DFT results

| compound | case | theory | remark | result |
|---|---|---|---|---|
| otherwise H-covered Ge(110) | reaction B(CH3)3(g) → B(CH3)2* + CH3* (dissociative adsorption) at two bonded surface atoms (bare Ge and bare Ge), 1.36 nm² cell | HSE06-D3(BJ)//r2SCAN+rVV10 | not checked against measurements | adsorption energy before reaction (negative if bound) -0.46 eV; reaction energy with the separated reactants as the zero of energy, to the product -1.29 eV |
| (0001) surface of α-quartz SiO₂ with 9.7 F per nm² | etch step (*O)2SiF2 + Cl(g) → (*O)SiClF2 + *O• (Cl• breaking the Si-O back bond, from the Si side), 1.44 nm² supercell | HSE06-D3(BJ)//r2SCAN+rVV10 with a ωB97M-V cluster correction | not checked against measurements; without the halogen atom's spin-orbit coupling | adsorption energy before reaction (negative if bound) -0.16 eV; reaction energy with the separated reactants as the zero of energy 1.24 eV |
| fluorinated (-111) facet of m-ZrO₂ carrying 18.0 F per square nanometre | ligand transfer F* + Al(C2H5)3 → C2H5* + AlF(C2H5)2, which hands C2H5 to a top Zr atom (originally bonded to 5 F and 3 O), 1.33 nm² supercell | rev-vdW-DF2//r2SCAN+rVV10 | not checked against measurements; the starting site has a lower form; the surface is metastable, as it has a lower form | adsorption energy before reaction (negative if bound) -0.74 eV; E_rxn, isolated reactants to isolated products 0.09 eV; reaction energy before product desorption, relative to the separated reactants -1.20 eV; E_des of the gaseous product 1.30 eV |
| Si₀.₅Ge₀.₅(100) with Si–Ge heterodimers capped by OH at Si and H at Ge, on alternate sides of the row | etch step (*GeH)(*Si)2Si(OH) + H2O(g) → (*GeH)(*Si)Si(OH)2 + *SiH (H2O breaking the Si-Si back bond), one Si whose initial neighbour distances are O 1.66, Si 2.35, Si 2.37, Ge 2.47 Å, in a 1.22 nm² cell | HSE06-D3(BJ)//r2SCAN+rVV10 | not checked against measurements; one random arrangement of the alloy | adsorption energy before reaction (negative if bound) -0.62 eV; reaction energy with the separated reactants as the zero of energy -0.42 eV; best-site reaction energy, ΔEr, with the separated reactants as the zero of energy -0.48 eV |
| Si(100)-(2×1):F with one F on each dimer atom | etch step (*Si)SiF3 + Cl(g) → *Si• + SiClF3(g) (Cl• breaking the last Si-Si back bond; once the site has reacted with 2 F2), 1.18 nm² supercell | HSE06-D3(BJ)//r2SCAN+rVV10 | not checked against measurements; without the halogen atom's spin-orbit coupling | adsorption energy before reaction (negative if bound) -0.12 eV; E_rxn, isolated reactants to isolated products -2.35 eV |
| adsorbate-free InAs(110) | etch step HCl(g) → Cl (on 1 In) + H (on 1 As) (HCl splitting its H-Cl bond, starting over In and As), cell area 1.57 nm² | RPBE//r2SCAN+rVV10 | not checked against measurements | reactant adsorption energy (negative if bound) -0.10 eV; product energy minus the sum of the isolated reactant energies -0.52 eV; ΔE_min of the same dissociation, separated reactants → lowest product found, any bonding -0.69 eV |
| hydroxylated β-Ga₂O₃ substrate, (010) face, OH site density 5.8 nm^-2 (terminal) and 5.8 nm^-2 (bridging) | reaction OH* + phenol → OPh* + H2O (surface group's replacement), 1.37 nm² supercell | r2SCAN+rVV10 | not checked against measurements | adsorption energy before reaction (negative if bound) -1.12 eV; energy of reaction between isolated reactants and isolated products -0.19 eV; reaction energy at the most stable site found, from separated reactants to separated products -0.39 eV; reaction energy ΔE, separated reactants → adsorbed products (before desorption) -0.72 eV; product desorption energy 0.52 eV |
| bare Co(0001) | reaction Ti(NMe2)4 → Ti(NMe2)3* + NMe2* (dissociative adsorption), 0.84 nm² cell | rev-vdW-DF2//r2SCAN+rVV10 | not checked against measurements | adsorption energy before reaction (negative if bound) -1.77 eV; reaction energy with the separated reactants as the zero of energy, to the product -1.68 eV; E(product, best site found) − E(separated reactants) -1.83 eV |
| hydroxylated α-Al₂O₃(0001) with 15.3 bridging OH/nm² | reaction O-H* + Mn(iPr-amd)2 → O-Mn(iPr-amd)* + HiPr-amd (first ligand exchange; iPr-amd = N,N'-diisopropylacetamidinato), 1.37 nm² supercell | ωB97M-V//r2SCAN+rVV10 | not checked against measurements; a bond of the adsorbed molecule has already changed | adsorption energy before reaction (negative if bound) -1.64 eV |
| β-Si₃N₄(0001) (NH₂: 6.0 nm⁻², NH: 6.0 nm⁻²) | etch step (*N)2(*NH)SiF + HF(g) → (*N)2SiF2···*NH2 (HF adding across the Si-N back bond (to *NH); biaxially strained by -4%), cell area 1.38 nm² | HSE06-D3(BJ)//r2SCAN+rVV10 with a ωB97M-V cluster correction | not checked against measurements | reactant adsorption energy (negative if bound) -0.85 eV |
| clean GaSb (110) | reaction NH3(g) → NH2* + H* (dissociative adsorption; NH2 goes to the Ga atom and H to the Sb atom) at two bonded surface atoms (bare Ga and bare Sb), 1.58 nm² supercell | ωB97M-V//r2SCAN+rVV10 | not checked against measurements | adsorption energy before reaction (negative if bound) -1.23 eV; reaction energy with the separated reactants as the zero of energy, to the product 0.23 eV |
| α-AlF₃(01-12) with one extra AlF₃ formula unit | ligand transfer F* + Ga(NMe2)3 → NMe2* + GaF(NMe2)2, which hands NMe2 to the added Al atom (originally bonded to 5 F), 1.92 nm² supercell | rev-vdW-DF2//r2SCAN+rVV10 | not checked against measurements | adsorption energy before reaction (negative if bound) -1.95 eV; reaction energy before product desorption, relative to the separated reactants -1.97 eV; ΔE_rxn (separated reactants → separated products, lowest-energy surface configuration found) -0.37 eV |
| H-terminated Ge₀.₈₇₅Sn₀.₁₂₅(001)-(2×1) apart from the reaction site, pseudomorphically strained to Ge (−1.9%) | reaction SiH2Cl2(g) → SiH2Cl* + Cl* (dissociative adsorption) at the two atoms of one dimer (bare Ge and bare Ge), 2.56 nm² supercell | r2SCAN+rVV10 | not checked against measurements; one random arrangement of the alloy | adsorption energy before reaction (negative if bound) -0.44 eV; reaction energy with the separated reactants as the zero of energy, to the product -1.56 eV |
| InF₃ (01-12) | ligand transfer F* + Ga(NMe2)3 → NMe2* + GaF(NMe2)2, which hands NMe2 to a top In atom (originally bonded to 6 F), 1.17 nm² supercell | HSE06-D3(BJ)//r2SCAN+rVV10 | not checked against measurements | adsorption energy before reaction (negative if bound) -2.92 eV; reaction energy before product desorption, relative to the separated reactants -2.14 eV; ΔE_rxn (separated reactants → separated products, lowest-energy surface configuration found) -0.47 eV |
| clean InN(0001)-2×2 with In adatoms | reaction C3H8(g) → CH(CH3)2* + H* (dissociative adsorption; CH(CH3)2 goes to the In adatom and H to the In rest atom) at an adatom and the nearest rest atom (bare In and bare In), 1.30 nm² cell | RPBE//r2SCAN+rVV10 | not checked against measurements; its electronic state is in doubt; the path was followed in a higher electronic state; the surface has already gained unpaired spins | adsorption energy before reaction (negative if bound) 0.24 eV |
| AlN(0001):H | reaction InCH3(g) + H* → InH(CH3)* (insertion in a surface bond) at a surface Al atom, 75% H coverage of the top-layer atoms, lateral cell area 1.00 nm² | ωB97M-V//r2SCAN+rVV10 | not checked against measurements | adsorption energy before reaction (negative if bound) -2.62 eV |
| hydroxylated m-HfO₂(-111) with 2.3 terminal and 2.3 bridging OH groups per nm² | reaction Ru(dmbd)(CO)3 → Ru(dmbd)(CO)2* + CO (neutral ligand's displacement; dmbd = 2,3-dimethylbutadiene), 1.31 nm² supercell | rev-vdW-DF2//r2SCAN+rVV10 | not checked against measurements | adsorption energy before reaction (negative if bound) -0.78 eV; energy of reaction between isolated reactants and isolated products 0.49 eV; reaction energy at the most stable site found, from separated reactants to separated products 0.43 eV; reaction energy ΔE, separated reactants → adsorbed products (before desorption) 0.29 eV; product desorption energy 0.20 eV |
| GaN(10-10) surface terminated by one NH₂ per top-layer Ga and one H per top-layer N | reaction NH2* + N2H4 → NHNH2* + NH3 (surface group's replacement), 0.99 nm² supercell | HSE06-D3(BJ)//r2SCAN+rVV10 | not checked against measurements | adsorption energy before reaction (negative if bound) -0.61 eV; energy of reaction between isolated reactants and isolated products 0.01 eV; reaction energy at the most stable site found, from separated reactants to separated products -0.21 eV; reaction energy ΔE, separated reactants → adsorbed products (before desorption) -0.40 eV; product desorption energy 0.41 eV |
| adsorbate-free In₀.₅Ga₀.₅As(110) | etch step *GaCl + HCl(g) → *GaCl-Cl + H (on 1 As), where Cl is shared with In (HCl splitting its H-Cl bond; once the site has reacted with 1 HCl), cell area 1.46 nm² | RPBE//r2SCAN+rVV10 | not checked against measurements; the alloy is an ordered stand-in | reactant adsorption energy (negative if bound) -0.23 eV; product energy minus the sum of the isolated reactant energies 0.22 eV |
| clean Cu(111) | reaction Si2H6 → SiH3* + SiH3* (dissociative adsorption), 0.88 nm² supercell | RPBE//r2SCAN+rVV10 | not checked against measurements | adsorption energy before reaction (negative if bound) 0.30 eV; reaction energy with the separated reactants as the zero of energy, to the product 0.51 eV; E(product, best site found) − E(separated reactants) -0.10 eV |